Simulation summary

Q: What does r2SCAN+rVV10 give for C12H11CuIN3S2 in #2?
A: The ratio of bulk to shear moduli (K/G) is 3.19, the longitudinal elastic wave velocity (v_l) is 2.80 km s⁻¹, the transverse elastic wave velocity v_t is 1.32 km s⁻¹, the Debye sound velocity v_D is 1.48 km s⁻¹, the T_Debye is 190 K and the minimal lattice thermal conductivity (k_min) is 0.56 W/m-K.

Task: estimate the r2SCAN+rVV10 result for SrCa2F in #227 (remark: metallic, and in good metals electrons carry most of the heat).
Answer: ratio of bulk to shear moduli (K/G) 1.73, longitudinal elastic wave velocity (v_l) 4.64 km s⁻¹, transverse elastic wave velocity v_t 2.65 km s⁻¹, Debye sound velocity v_D 2.95 km s⁻¹, T_Debye 265 K and minimal lattice thermal conductivity (k_min) 0.50 W/m-K

Task: estimate the r2SCAN+rVV10 result for WO(P2O7) in #12.
Answer: ratio of bulk to shear moduli (K/G) 1.49, longitudinal elastic wave velocity (v_l) 5.14 km s⁻¹, transverse elastic wave velocity v_t 3.06 km s⁻¹, Debye sound velocity v_D 3.39 km s⁻¹, T_Debye 439 K and minimal lattice thermal conductivity (k_min) 1.2 W/m-K

Q: What does r2SCAN give for NiAuSe4 in #10 (remark: metallic, and in good metals electrons carry most of the heat)?
A: The ratio of bulk to shear moduli (K/G) is 1.53, the longitudinal elastic wave velocity (v_l) is 3.29 km s⁻¹, the transverse elastic wave velocity v_t is 1.95 km s⁻¹, the Debye sound velocity v_D is 2.16 km s⁻¹, the T_Debye is 231 K and the minimal lattice thermal conductivity (k_min) is 0.52 W/m-K.

Task: estimate the r2SCAN+rVV10 result for La4P3Se in Cmmm (remark: metallic, and in good metals electrons carry most of the heat).
Answer: ratio of bulk to shear moduli (K/G) 1.67, longitudinal elastic wave velocity (v_l) 5.09 km s⁻¹, transverse elastic wave velocity v_t 2.94 km s⁻¹, Debye sound velocity v_D 3.26 km s⁻¹, T_Debye 321 K and minimal lattice thermal conductivity (k_min) 0.67 W/m-K

Task: estimate the r2SCAN result for HfTi4Al in #65 (remark: metallic, and in good metals electrons carry most of the heat).
Answer: ratio of bulk to shear moduli (K/G) 2.09, longitudinal elastic wave velocity (v_l) 5.16 km s⁻¹, transverse elastic wave velocity v_t 2.79 km s⁻¹, Debye sound velocity v_D 3.11 km s⁻¹, T_Debye 355 K and minimal lattice thermal conductivity (k_min) 0.88 W/m-K

Q: What does r2SCAN give for ScMo2Fe9 in #166 (remark: metallic, and in good metals electrons carry most of the heat)?
A: The ratio of bulk to shear moduli (K/G) is 1.79, the longitudinal elastic wave velocity (v_l) is 6.14 km s⁻¹, the transverse elastic wave velocity v_t is 3.47 km s⁻¹, the Debye sound velocity v_D is 3.86 km s⁻¹, the T_Debye is 486 K and the minimal lattice thermal conductivity (k_min) is 1.3 W/m-K.

Q: What does r2SCAN+rVV10 give for Bi2Ge2S5 in #164?
A: The ratio of bulk to shear moduli (K/G) is 1.56, the longitudinal elastic wave velocity (v_l) is 3.69 km s⁻¹, the transverse elastic wave velocity v_t is 2.17 km s⁻¹, the Debye sound velocity v_D is 2.41 km s⁻¹, the T_Debye is 251 K and the minimal lattice thermal conductivity (k_min) is 0.55 W/m-K.

Q: What does r2SCAN give for Zr2Fe2Ir2GaAl in #115 (remark: metallic, and in good metals electrons carry most of the heat)?
A: The ratio of bulk to shear moduli (K/G) is 2.79, the longitudinal elastic wave velocity (v_l) is 4.93 km s⁻¹, the transverse elastic wave velocity v_t is 2.43 km s⁻¹, the Debye sound velocity v_D is 2.73 km s⁻¹, the T_Debye is 326 K and the minimal lattice thermal conductivity (k_min) is 0.88 W/m-K.

Task: estimate the r2SCAN+U result for SrNi2Fe(PO4)3 in Imma.
Answer: ratio of bulk to shear moduli (K/G) 1.86, longitudinal elastic wave velocity (v_l) 7.15 km s⁻¹, transverse elastic wave velocity v_t 4.01 km s⁻¹, Debye sound velocity v_D 4.46 km s⁻¹, T_Debye 584 K and minimal lattice thermal conductivity (k_min) 1.6 W/m-K

Task: estimate the r2SCAN result for Ag5TeO4 in C2/m (remark: metallic, and in good metals electrons carry most of the heat).
Answer: ratio of bulk to shear moduli (K/G) 3.16, longitudinal elastic wave velocity (v_l) 4.05 km s⁻¹, transverse elastic wave velocity v_t 1.91 km s⁻¹, Debye sound velocity v_D 2.15 km s⁻¹, T_Debye 261 K and minimal lattice thermal conductivity (k_min) 0.73 W/m-K

Q: What does r2SCAN give for CaLa2RhO6 in P21/c?
A: The ratio of bulk to shear moduli (K/G) is 2.53, the longitudinal elastic wave velocity (v_l) is 6.03 km s⁻¹, the transverse elastic wave velocity v_t is 3.07 km s⁻¹, the Debye sound velocity v_D is 3.44 km s⁻¹, the T_Debye is 428 K and the minimal lattice thermal conductivity (k_min) is 1.2 W/m-K.

Task: estimate the r2SCAN result for PdAg2F in #187 (remark: metallic, and in good metals electrons carry most of the heat).
Answer: ratio of bulk to shear moduli (K/G) 4.15, longitudinal elastic wave velocity (v_l) 4.04 km s⁻¹, transverse elastic wave velocity v_t 1.73 km s⁻¹, Debye sound velocity v_D 1.95 km s⁻¹, T_Debye 237 K and minimal lattice thermal conductivity (k_min) 0.70 W/m-K

Q: What does r2SCAN give for K3DySi2O7 in #193?
A: The ratio of bulk to shear moduli (K/G) is 1.90, the longitudinal elastic wave velocity (v_l) is 6.68 km s⁻¹, the transverse elastic wave velocity v_t is 3.71 km s⁻¹, the Debye sound velocity v_D is 4.14 km s⁻¹, the T_Debye is 494 K and the minimal lattice thermal conductivity (k_min) is 1.3 W/m-K.

Q: What does r2SCAN give for Sc5PtAg4 in #123 (remark: metallic, and in good metals electrons carry most of the heat)?
A: The ratio of bulk to shear moduli (K/G) is 2.70, the longitudinal elastic wave velocity (v_l) is 4.49 km s⁻¹, the transverse elastic wave velocity v_t is 2.24 km s⁻¹, the Debye sound velocity v_D is 2.51 km s⁻¹, the T_Debye is 278 K and the minimal lattice thermal conductivity (k_min) is 0.69 W/m-K.

Q: What does r2SCAN give for La2PdGa in Amm2 (remark: metallic, and in good metals electrons carry most of the heat)?
A: The ratio of bulk to shear moduli (K/G) is 7.46, the longitudinal elastic wave velocity (v_l) is 2.99 km s⁻¹, the transverse elastic wave velocity v_t is 1.01 km s⁻¹, the Debye sound velocity v_D is 1.15 km s⁻¹, the T_Debye is 114 K and the minimal lattice thermal conductivity (k_min) is 0.31 W/m-K.

Q: What does r2SCAN+rVV10 give for GeNb2Te4 in #14?
A: The ratio of bulk to shear moduli (K/G) is 1.49, the longitudinal elastic wave velocity (v_l) is 3.27 km s⁻¹, the transverse elastic wave velocity v_t is 1.95 km s⁻¹, the Debye sound velocity v_D is 2.15 km s⁻¹, the T_Debye is 215 K and the minimal lattice thermal conductivity (k_min) is 0.45 W/m-K.

Task: estimate the r2SCAN result for NaP5 in Pnma.
Answer: ratio of bulk to shear moduli (K/G) 1.82, longitudinal elastic wave velocity (v_l) 5.48 km s⁻¹, transverse elastic wave velocity v_t 3.09 km s⁻¹, Debye sound velocity v_D 3.43 km s⁻¹, T_Debye 370 K and minimal lattice thermal conductivity (k_min) 0.85 W/m-K

Q: What does r2SCAN give for CaAg5Al7 in #44 (remark: metallic, and in good metals electrons carry most of the heat)?
A: The ratio of bulk to shear moduli (K/G) is 1.74, the longitudinal elastic wave velocity (v_l) is 5.40 km s⁻¹, the transverse elastic wave velocity v_t is 3.08 km s⁻¹, the Debye sound velocity v_D is 3.42 km s⁻¹, the T_Debye is 391 K and the minimal lattice thermal conductivity (k_min) is 0.95 W/m-K.

Task: estimate the r2SCAN result for Y2Ru2Sn2C in #12 (remark: metallic, and in good metals electrons carry most of the heat).
Answer: ratio of bulk to shear moduli (K/G) 2.39, longitudinal elastic wave velocity (v_l) 4.65 km s⁻¹, transverse elastic wave velocity v_t 2.41 km s⁻¹, Debye sound velocity v_D 2.70 km s⁻¹, T_Debye 296 K and minimal lattice thermal conductivity (k_min) 0.72 W/m-K

Q: What does r2SCAN give for CuZr4Se4S4 in #216 (remark: metallic, and in good metals electrons carry most of the heat)?
A: The ratio of bulk to shear moduli (K/G) is 1.95, the longitudinal elastic wave velocity (v_l) is 4.68 km s⁻¹, the transverse elastic wave velocity v_t is 2.58 km s⁻¹, the Debye sound velocity v_D is 2.88 km s⁻¹, the T_Debye is 303 K and the minimal lattice thermal conductivity (k_min) is 0.68 W/m-K.

Q: What does r2SCAN+U give for krausite (KFe(SO4)2·H2O)?
A: The ratio of bulk to shear moduli (K/G) is 1.68, the longitudinal elastic wave velocity (v_l) is 4.62 km s⁻¹, the transverse elastic wave velocity v_t is 2.66 km s⁻¹, the Debye sound velocity v_D is 2.95 km s⁻¹, the T_Debye is 384 K and the minimal lattice thermal conductivity (k_min) is 1.1 W/m-K.

Task: estimate the r2SCAN result for Sc2ZrSnC in P4/mmm (remark: metallic, and in good metals electrons carry most of the heat).
Answer: ratio of bulk to shear moduli (K/G) 1.38, longitudinal elastic wave velocity (v_l) 6.49 km s⁻¹, transverse elastic wave velocity v_t 3.94 km s⁻¹, Debye sound velocity v_D 4.35 km s⁻¹, T_Debye 489 K and minimal lattice thermal conductivity (k_min) 1.1 W/m-K

Task: estimate the r2SCAN result for YNiZn2 in #63 (remark: metallic, and in good metals electrons carry most of the heat).
Answer: ratio of bulk to shear moduli (K/G) 2.93, longitudinal elastic wave velocity (v_l) 4.49 km s⁻¹, transverse elastic wave velocity v_t 2.18 km s⁻¹, Debye sound velocity v_D 2.44 km s⁻¹, T_Debye 281 K and minimal lattice thermal conductivity (k_min) 0.73 W/m-K

Q: What does r2SCAN give for BaV2SiO8 in #12?
A: The ratio of bulk to shear moduli (K/G) is 1.67, the longitudinal elastic wave velocity (v_l) is 5.55 km s⁻¹, the transverse elastic wave velocity v_t is 3.20 km s⁻¹, the Debye sound velocity v_D is 3.56 km s⁻¹, the T_Debye is 438 K and the minimal lattice thermal conductivity (k_min) is 1.1 W/m-K.

Q: What does r2SCAN give for Nb6MnRu in #139 (remark: metallic, and in good metals electrons carry most of the heat)?
A: The ratio of bulk to shear moduli (K/G) is 3.31, the longitudinal elastic wave velocity (v_l) is 5.28 km s⁻¹, the transverse elastic wave velocity v_t is 2.45 km s⁻¹, the Debye sound velocity v_D is 2.76 km s⁻¹, the T_Debye is 321 K and the minimal lattice thermal conductivity (k_min) is 0.86 W/m-K.

Q: What does r2SCAN give for Ba3Cu2Au4 in #12 (remark: metallic, and in good metals electrons carry most of the heat)?
A: The ratio of bulk to shear moduli (K/G) is 2.44, the longitudinal elastic wave velocity (v_l) is 2.94 km s⁻¹, the transverse elastic wave velocity v_t is 1.51 km s⁻¹, the Debye sound velocity v_D is 1.69 km s⁻¹, the T_Debye is 168 K and the minimal lattice thermal conductivity (k_min) is 0.37 W/m-K.

Task: estimate the r2SCAN result for Pr2Fe2Si2C in #12 (remark: metallic, and in good metals electrons carry most of the heat).
Answer: ratio of bulk to shear moduli (K/G) 1.47, longitudinal elastic wave velocity (v_l) 5.19 km s⁻¹, transverse elastic wave velocity v_t 3.10 km s⁻¹, Debye sound velocity v_D 3.43 km s⁻¹, T_Debye 393 K and minimal lattice thermal conductivity (k_min) 0.94 W/m-K

Task: estimate the r2SCAN+U result for Sr2Co(OH)6 in #14.
Answer: ratio of bulk to shear moduli (K/G) 1.85, longitudinal elastic wave velocity (v_l) 5.08 km s⁻¹, transverse elastic wave velocity v_t 2.85 km s⁻¹, Debye sound velocity v_D 3.17 km s⁻¹, T_Debye 445 K and minimal lattice thermal conductivity (k_min) 1.3 W/m-K

Q: What does r2SCAN give for Ga2GeO5 in #58?
A: The ratio of bulk to shear moduli (K/G) is 2.11, the longitudinal elastic wave velocity (v_l) is 6.62 km s⁻¹, the transverse elastic wave velocity v_t is 3.57 km s⁻¹, the Debye sound velocity v_D is 3.98 km s⁻¹, the T_Debye is 514 K and the minimal lattice thermal conductivity (k_min) is 1.4 W/m-K.

Q: What does r2SCAN give for Mg5Pd2Zn5 in #71 (remark: metallic, and in good metals electrons carry most of the heat)?
A: The ratio of bulk to shear moduli (K/G) is 2.17, the longitudinal elastic wave velocity (v_l) is 4.77 km s⁻¹, the transverse elastic wave velocity v_t is 2.55 km s⁻¹, the Debye sound velocity v_D is 2.85 km s⁻¹, the T_Debye is 328 K and the minimal lattice thermal conductivity (k_min) is 0.82 W/m-K.

Q: What does r2SCAN give for BaMnPF in P4/nmm?
A: The ratio of bulk to shear moduli (K/G) is 1.63, the longitudinal elastic wave velocity (v_l) is 4.63 km s⁻¹, the transverse elastic wave velocity v_t is 2.69 km s⁻¹, the Debye sound velocity v_D is 2.98 km s⁻¹, the T_Debye is 324 K and the minimal lattice thermal conductivity (k_min) is 0.74 W/m-K.